Calculated properties

Al2Ca2O5 (space group #46), Ti_Ca center, site fraction 1/8 by DFT-PBEsol → net spin moment of the cell 2 μB, largest spin moment on one atom 1.370 μB
MnCu4Sn (space group Cm), neutral Sn vacancy, 36-atom cell by HISS → net spin moment of the cell 0.442 μB, largest spin moment on one atom 4.599 μB
MgAuF5 (space group P-1), neutral F vacancy (site 1 of 3), 28-atom cell by DFT-r2SCAN → net spin moment of the cell 1 μB, largest spin moment on one atom 0.632 μB
Cl3Cu3H6O6Y (space group #164), F_Cl center (14-fold site), site fraction 1/6 by DFT-PBEsol (remark: not the ground state) → net spin moment of the cell 6 μB, largest spin moment on one atom 0.641 μB
Mg3MnN3 (space group #63), P_N center (6-fold site), site fraction 1/12 by r2SCAN+rVV10 → net spin moment of the cell 0.000 μB, largest spin moment on one atom 1.741 μB
Ba2LaNbO6 (space group #12), Ga_Nb center, site fraction 1/4 by WC → net spin moment of the cell 2 μB, largest spin moment on one atom 0.276 μB
HgMgO2 (space group #166), Cu_Mg center, site fraction 1/13 by PBEsol+U+D3 → net spin moment of the cell 1 μB, largest spin moment on one atom 0.618 μB
Al3As6Ga5Sb2 (space group #6), V_As (q = 0) center (site 6 of 6), 32-site supercell by DFT-PBEsol (remark: doubtful) → net spin moment of the cell 0.228 μB, largest spin moment on one atom 0.022 μB